First-principles data

- orthorhombic Cd4HgS4Te (space group Imm2, orthorhombic), biaxially strained by +2% in the (001) plane, cell otherwise fixed: r2SCAN min. optical phonon freq. at Γ (imag. as negative) 29.15 cm⁻¹
- tetragonal TaP (tantalum phosphide) (space group I4_1md, tetragonal), (001) plane strained biaxially by -0.8%: MACE-MPA-0 (machine-learned potential) min. optical phonon freq. at Γ (imag. as negative) 106.6 cm⁻¹
- orthorhombic KO2Cl (space group Cmcm, orthorhombic): PBEsol (remark: doubtful: two programs disagree under PBEsol) min. optical phonon freq. at Γ (imag. as negative) -45.21 cm⁻¹
- Cs2HgBr (space group Cmcm): PBEsol min. optical phonon freq. at Γ (imag. as negative) 13.27 cm⁻¹
- In4GaP5 (space group I-4), -3% uniaxial strain along [100]: HSE06 min. optical phonon freq. at Γ (imag. as negative) 81.49 cm⁻¹
- trigonal Mg3Mn3Se4Te2 (space group P3m1, trigonal), (0001) plane strained biaxially by +1%: PBEsol (remark: not the ground state) min. optical phonon freq. at Γ (imag. as negative) 21.66 cm⁻¹
- hexagonal Ru5Ni intermetallic (space group P-6m2, hexagonal): PBEsol min. optical phonon freq. at Γ (imag. as negative) 83.78 cm⁻¹, phonon-induced electrical resistivity parallel to the basal plane at 300 K 9.385 μΩ·cm, phonon-limited resistivity along the c axis at 300 K 13.57 μΩ·cm, electron-phonon coupling constant λ 0.428, conduction-electron mean free path at 300 K 6.023 nm
- Hf2Ta2Al3 (space group P6/mmm): PET-OMat-S (machine-learned potential) min. optical phonon freq. at Γ (imag. as negative) 85.60 cm⁻¹
- Ti2FeIr2PdAl2 (space group P-4m2), +2% biaxial strain in the (001) plane, other dimensions held: r2SCAN min. optical phonon freq. at Γ (imag. as negative) 101.8 cm⁻¹
- rhombohedral K4BeAs2 (potassium beryllium arsenide) (space group R-3m, rhombohedral): r2SCAN min. optical phonon freq. at Γ (imag. as negative) 40.19 cm⁻¹, ⟨ε_∞⟩ 4.200, orientationally averaged refractive index in the long-wavelength limit 2.049
- TaPdNi2Ge2 (space group P4mm): PBEsol min. optical phonon freq. at Γ (imag. as negative) 86.41 cm⁻¹
- trigonal MgCrTeO6 (space group P312, trigonal): HSE06 min. optical phonon freq. at Γ (imag. as negative) -325.7 cm⁻¹